First-principles data

PBEsol+D3(BJ) run on hexagonal ordered Mg0.5Cd0.5Se (No. 187) finished: enthalpy of formation = -0.77 eV atom⁻¹
r2SCAN run on tetragonal Hg2ZnS2Se (No. 107) finished: enthalpy of formation = -0.20 eV atom⁻¹
PBEsol run on tetragonal Rh5Zn4Al (No. 123) finished: enthalpy of formation = -0.54 eV atom⁻¹
rVV10 run on monoclinic C3HClTe3 (No. 14) finished: enthalpy of formation = 0.46 eV atom⁻¹